Simulation summary

BaClSe [#71] by SevenNet-0 (machine-learned potential) (remark: doubtful: the cell is unstable against strain in DFT) -> shear modulus (Hill average) 7.88 GPa, Young's modulus (Hill average) 21.39 GPa, Poisson's ratio (Hill average) 0.357, longitudinal speed of sound in a polycrystal 2.967 km/s, transverse speed of sound in a polycrystal 1.401 km/s, elastic Debye temperature 143.9 K
La3H2FCl6 [Cm] by rVV10 -> shear modulus (Hill average) 17.55 GPa, Young's modulus (Hill average) 44.32 GPa, highest zone-centre vibration of the computed cell 1092 cm⁻¹, energy of mixing from LaHCl2 and LaFCl2 in the R3m structure 1.718 meV/atom, Poisson's ratio (Hill average) 0.263
Au2IK3 [#123] by SevenNet-0 (machine-learned potential) -> shear modulus (Hill average) 7.38 GPa, Young's modulus (Hill average) 18.95 GPa, elastic constant C11 27.10 GPa, elastic constant C12 7.37 GPa, elastic constant C13 9.62 GPa, elastic constant C33 24.19 GPa
Al2Cr7 [#164] by PET-OMat-S (machine-learned potential) -> shear modulus (Hill average) 83.48 GPa, Young's modulus (Hill average) 196.2 GPa, elastic constant C11 220.1 GPa, elastic constant C12 54.95 GPa, elastic constant C13 31.00 GPa, elastic constant C33 231.8 GPa
AgAsCl6K [#5] by PET-MAD-S 1.6 (machine-learned potential) -> shear modulus (Hill average) 3.83 GPa, Young's modulus (Hill average) 10.41 GPa, Poisson's ratio (Hill average) 0.359, longitudinal speed of sound in a polycrystal 2.514 km/s, transverse speed of sound in a polycrystal 1.179 km/s, elastic Debye temperature 128.5 K
Cu2SSeSnTe2Zn [#8] by MACE-MPA-0 (machine-learned potential) -> shear modulus (Hill average) 18.19 GPa, Young's modulus (Hill average) 48.52 GPa, Poisson's ratio (Hill average) 0.334, longitudinal speed of sound in a polycrystal 3.655 km/s, transverse speed of sound in a polycrystal 1.826 km/s, elastic Debye temperature 206.5 K
NbSi8W3 [#47] by MACE-MPA-0 (machine-learned potential) -> shear modulus (Hill average) 179.9 GPa, Young's modulus (Hill average) 442.9 GPa, Poisson's ratio (Hill average) 0.231, longitudinal speed of sound in a polycrystal 7.669 km/s, transverse speed of sound in a polycrystal 4.534 km/s, elastic Debye temperature 624.3 K
Cd4Se5TeZn2 [#156] by DFT (PBEsol) -> shear modulus (Hill average) 16.34 GPa, Young's modulus (Hill average) 44.35 GPa, elastic constant C11 71.47 GPa, elastic constant C12 41.71 GPa, elastic constant C13 37.03 GPa, elastic constant C33 94.07 GPa
Be4InIr [#216] by PET-OMAD-S (machine-learned potential) -> shear modulus (Hill average) 97.32 GPa, Young's modulus (Hill average) 242.9 GPa, elastic constant C11 294.3 GPa, elastic constant C12 93.91 GPa, elastic constant C44 95.44 GPa, Poisson's ratio (Hill average) 0.248
Ca3Cl3P [#221] by PET-OMAD-S (machine-learned potential) -> shear modulus (Hill average) 30.05 GPa, Young's modulus (Hill average) 73.48 GPa, elastic constant C11 105.3 GPa, elastic constant C12 13.55 GPa, elastic constant C44 22.49 GPa, Poisson's ratio (Hill average) 0.223
CsF6TlZr [#149] by DFT (PBEsol) -> shear modulus (Hill average) 5.35 GPa, Young's modulus (Hill average) 14.40 GPa, elastic constant C11 33.46 GPa, elastic constant C12 24.83 GPa, elastic constant C13 10.08 GPa
Co2In3 [#164] by HSE06 hybrid DFT (remark: doubtful) -> shear modulus (Hill average) 31.08 GPa, Young's modulus (Hill average) 79.95 GPa, elastic constant C11 112.5 GPa, elastic constant C12 46.79 GPa, elastic constant C13 28.93 GPa, elastic constant C33 126.5 GPa
BaMg2O8Sb2 [#148] by PET-OMat-S+D3(BJ) (machine-learned potential) -> shear modulus (Hill average) 37.60 GPa, Young's modulus (Hill average) 91.33 GPa, elastic constant C11 150.5 GPa, elastic constant C12 57.22 GPa, elastic constant C13 29.05 GPa, elastic constant C33 45.54 GPa
CaCoIrSi2 [#119] by PET-OMat-S (machine-learned potential) -> shear modulus (Hill average) 81.09 GPa, Young's modulus (Hill average) 200.4 GPa, elastic constant C11 235.0 GPa, elastic constant C12 86.81 GPa, elastic constant C13 74.40 GPa, elastic constant C33 202.0 GPa
N3Nb2Ta [#155] by DFT (PBEsol) -> shear modulus (Hill average) 237.4 GPa, Young's modulus (Hill average) 579.8 GPa, elastic constant C11 625.8 GPa, elastic constant C12 220.6 GPa, elastic constant C13 152.5 GPa, elastic constant C33 826.1 GPa
Hf2V2W3 [#166] by SevenNet-0 (machine-learned potential) -> shear modulus (Hill average) 13.61 GPa, Young's modulus (Hill average) 39.93 GPa, elastic constant C11 236.8 GPa, elastic constant C12 183.2 GPa, elastic constant C13 188.6 GPa, elastic constant C33 222.3 GPa
Hg4Zn2SeTe5 [Cm] by SevenNet-l3i5 (machine-learned potential) -> shear modulus (Hill average) 13.16 GPa, Young's modulus (Hill average) 35.21 GPa, Poisson's ratio (Hill average) 0.338, longitudinal speed of sound in a polycrystal 2.800 km/s, transverse speed of sound in a polycrystal 1.386 km/s, elastic Debye temperature 143.9 K
Sn4Ge3Pb3 [R3m] by PET-OMAD-S (machine-learned potential) -> shear modulus (Hill average) 15.79 GPa, Young's modulus (Hill average) 41.87 GPa, elastic constant C11 63.74 GPa, elastic constant C12 29.29 GPa, elastic constant C13 25.81 GPa, elastic constant C33 71.29 GPa
InNi2 [#227] by SevenNet-l3i5 (machine-learned potential) -> shear modulus (Hill average) 32.36 GPa, Young's modulus (Hill average) 90.15 GPa, elastic constant C11 171.9 GPa, elastic constant C12 124.9 GPa, elastic constant C44 40.08 GPa, Poisson's ratio (Hill average) 0.393
AuHfInNb3 [#1] by PET-MAD-S 1.6 (machine-learned potential) -> shear modulus (Hill average) 50.64 GPa, Young's modulus (Hill average) 135.6 GPa, Poisson's ratio (Hill average) 0.339, longitudinal speed of sound in a polycrystal 4.290 km/s, transverse speed of sound in a polycrystal 2.118 km/s, elastic Debye temperature 266.0 K
BiLiTe2 [#166] by PET-OMAD-S (machine-learned potential) -> shear modulus (Hill average) 17.27 GPa, Young's modulus (Hill average) 43.64 GPa, elastic constant C11 59.90 GPa, elastic constant C12 19.85 GPa, elastic constant C13 20.72 GPa, elastic constant C33 39.36 GPa
CdFr2I6Zn [#164] by PET-MAD-S 1.6 (machine-learned potential) -> shear modulus (Hill average) 5.63 GPa, Young's modulus (Hill average) 14.79 GPa, elastic constant C11 26.62 GPa, elastic constant C12 9.00 GPa, elastic constant C13 3.89 GPa, elastic constant C33 32.79 GPa
RbNaZnF6 [P312] by PET-MAD-S 1.6 (machine-learned potential) -> shear modulus (Hill average) 8.24 GPa, Young's modulus (Hill average) 22.03 GPa, elastic constant C11 37.25 GPa, elastic constant C12 23.36 GPa, elastic constant C13 15.02 GPa, elastic constant C33 27.66 GPa
TaV2Si6 [C222] by MACE-MPA-0 (machine-learned potential) -> shear modulus (Hill average) 149.4 GPa, Young's modulus (Hill average) 363.4 GPa, Poisson's ratio (Hill average) 0.217, longitudinal speed of sound in a polycrystal 8.131 km/s, transverse speed of sound in a polycrystal 4.890 km/s, elastic Debye temperature 679.1 K